AlB₂PAs₂ (space group Imm2, No. 44), (100) surface plane, 8.8 Å thin film by DFT-r2SCAN → surface energy σ 1.08 J/m2
SrSeO3 (space group P21/m), (001) surface, 18.7 Å film by DFT-HSE06 → surface energy σ 0.25 J/m2
Sn2SbSe4 (space group Fdd2), (100) surface, 6.9 Å film by DFT-PBEsol → surface energy σ 0.31 J/m2
In₃Te (space group R-3m, No. 166), (11-20) surface plane, 8.2 Å thin film by PET-MAD-S 1.6 (machine-learned potential) → surface energy σ 0.32 J/m2